Computed values

Task: estimate the DFT (r2SCAN) result for cobalt pentlandite (Co9S8).
Answer: calculated E_gap 0.00 eV
As measured, it has a band gap of 0 eV (metallic, no gap).

Q: What does DFT (r2SCAN) give for OsBeGe [I4mm, no. 107]?
A: The calculated density is 12.42 g/cm³, the formation energy ΔEcp relative to the most competing phases is 13 meV per atom and the atomization energy per atom is 5.45 eV per atom.

Task: estimate the r²SCAN+rVV10 result for RaZrS3 [P6_3/mmc, no. 194].
Answer: mean atomic volume 26.2 Å³/atom

Task: estimate the r²SCAN+rVV10 result for SrCu2Se6 [Pnnm, no. 58].
Answer: mean atomic volume 23.2 Å³/atom

Task: estimate the phonons at Γ and the response to a field (r²SCAN+rVV10) result for CuAsTe2 [Pnma, no. 62] (temperature: 600, bands: hse06, carriers: holes, doping: 19).
Answer: low-frequency dielectric constant used as input to AMSET 42.7 and polar phonon effective energy ħω_eff 14 meV

Task: estimate the r²SCAN+rVV10 result for Cs2In2Sb2I [Immm, no. 71].
Answer: net magnetic moment μ 0.00 μ_B/atom

Q: What does DFT (r2SCAN) give for Al20Si4P15 [I-4m2]?
A: The bulk modulus B is 85 GPa.

Task: estimate the DD-RSH-CAM with spin-orbit coupling result for SrAlH5 [P2_12_12_1, no. 19].
Answer: calculated DD-RSH-CAM minimum direct gap minus fundamental gap 0.10 eV

Task: estimate the harmonic phonons (r²SCAN+U, with PBEsol+U's Born charges) result for PdCrF5 [C2/c, no. 15].
Answer: lowest optical phonon frequency at Γ from r2SCAN+U (negative if imaginary) -28 1/cm, r2SCAN+U maximum zone-center phonon frequency without the nonanalytic correction 594 1/cm, min ωph(q) over cell-doubling q (r2SCAN+U, < 0 if imaginary) 15 1/cm, largest imaginary phonon frequency (r2SCAN+U, reported as negative, 0 if none) -28 1/cm and highest r2SCAN+U phonon frequency 652 1/cm

Task: estimate the r²SCAN+U result for Ba2NiTeO6 [Fm-3m, no. 225].
Answer: calculated density 6.91 g/cm³ and formation energy ΔEcp relative to the most competing phases 6 meV per atom

Task: estimate the r²SCAN+D4 result for the (01-11) surface of Li4Au2Te3 [P-3m1] (remark: perhaps lowered by a distortion).
Answer: surface formation energy 0.25 J/m^2

Task: estimate the r²SCAN+rVV10 result for MgBeS2 [I-42d, no. 122].
Answer: calculated density 2.25 g/cm³, formation energy ΔEcp relative to the most competing phases 76 meV per atom and atomization energy per atom 4.36 eV per atom

Q: What does r²SCAN+rVV10 give for the (102) face of MgAl2Te4 [I-4, no. 82]?
A: The surface formation energy is 0.56 J/m^2.

Q: What does DFT (r2SCAN) give for RuBeSi [Fdd2, no. 43] (temperature: 300)?
A: The lattice thermal conductivity along the most conductive direction at room temperature (BTE, r2SCAN) is 27.60 W/m-K, the average lattice thermal conductivity κL at room temperature without isotope scattering (Boltzmann transport equation, r2SCAN) is 25.75 W/m-K, the four-phonon (4ph) share of scattering among the phonons responsible for heat transport at room temperature from the Peierls–Boltzmann equation in r2SCAN is 2.0 %, the phonon MFP at 50% of cumulative κL at room temperature from the Boltzmann transport equation with r2SCAN is 66.6 nm, the κL along a at room temperature (BTE, r2SCAN) is 27.60 W/m-K and the component of the lattice thermal conductivity tensor along b at room temperature (DFT-r2SCAN, BTE) is 24.29 W/m-K.

Q: What does linear response in PBEsol give for Cu7Be6 [R-3m, no. 166]?
A: The λe-ph is 0.41.

Q: What does r²SCAN+rVV10 give for the (100) surface of TlGeTe2 [Pbam] (remark: perhaps lowered by a distortion)?
A: The surface formation energy is 0.24 J/m^2.

Q: What does DFT (r2SCAN) give for ordered CuTaTe0.5Se1.5 [P3m1, no. 156]?
A: The enthalpy of formation is -0.48 eV per atom.

Q: What does DFT (r2SCAN) give for BaPtGe [P2_13, no. 198]?
A: The calculated E_gap is 0.00 eV.

Task: estimate the Boltzmann equation in r²SCAN result for Cs4ZnBeSn2Te8 [Cc] (temperature: 300).
Answer: orientation-averaged phonon thermal conductivity at room temperature from r²SCAN Boltzmann transport calculations 0.25 W/m-K, smallest eigenvalue of the κL tensor at room temperature (r2SCAN-BTE) 0.17 W/m-K, κL,max/κL,min at room temperature (r2SCAN, BTE) 1.77, mean phonon Γ/ω at room temperature (r2SCAN BTE) 5.82 % and Wigner coherence term as a fraction of the total lattice thermal conductivity at room temperature (r2SCAN, Boltzmann transport) 42.62 %

Task: estimate the DFT (r2SCAN) result for the (11-23) surface of Ta5N6 [P63/mcm].
Answer: work function Φ 3.82 eV

Task: estimate the r²SCAN+rVV10 result for the (01-11) surface of Au2Sn [P-3m1].
Answer: work function Φ 4.64 eV

Task: estimate the hybrid DFT (HSE06) result for zinc orthotellurate [R-3, no. 148].
Answer: net magnetic moment μ 0.00 μ_B/atom

Q: What does DFT (r2SCAN) give for PdPtS2 [P4_2/m, no. 84] (temperature: 300)?
A: The lattice contribution to the c-axis thermal conductivity at room temperature from Boltzmann transport theory at the r2SCAN level is 24.05 W/m-K.

Task: estimate the HSE06+D3 result for Mg2P2Se6 [P-31c, no. 163].
Answer: enthalpy of formation -0.73 eV per atom